Simulation summary

Calculations on a (110) slab of Sc2Ni3Si4 in Cmce (no spin) with DFT (r2SCAN) yield a surface formation energy of 1.82 J m⁻².
With DFT (r2SCAN), we obtain for the (20-1) surface of Ti5Sb in C2/m a surface formation energy of 1.63 J m⁻².
With DFT (r2SCAN), we obtain for a (103) slab of Zr9S2 in I41/amd a surface formation energy of 1.60 J m⁻².
With r²SCAN+rVV10, we obtain for a (001) slab of LiOH (anhydrous lithium hydroxide) in P4/nmm a surface formation energy of 0.17 J m⁻².
Calculations on a (100) slab of LiAuSe2 in C2/m with r²SCAN+rVV10 yield a surface formation energy of 0.34 J m⁻².
Calculations on a (110) slab of Rb2Pb2S3 in I213 with r²SCAN+rVV10 (remark: may be polar) yield a surface formation energy of 0.41 J m⁻².
Calculations on a (100) slab of FeTiSbO6 in P42nm with r²SCAN+U yield a surface formation energy of 1.19 J m⁻².
Calculations on the (201) surface of BiInTe in Pnma with r²SCAN+rVV10 (remark: may be polar) yield a surface formation energy of 0.50 J m⁻².
With DFT (r2SCAN), we obtain for a (111) slab of RuIn3 in P42/mnm a surface formation energy of 1.08 J m⁻².
With r²SCAN+rVV10, we obtain for the (100) surface of LiScSe2 in Fd-3m a surface formation energy of 0.55 J m⁻².
Calculations on a (211) slab of Pb8Te in I4/mmm with DFT (r2SCAN) yield a surface formation energy of 0.26 J m⁻².
Calculations on the (010) surface of Ti3Se4 in Cmm2 with DFT (r2SCAN) (remark: perhaps lowered by a distortion) yield a surface formation energy of 0.50 J m⁻².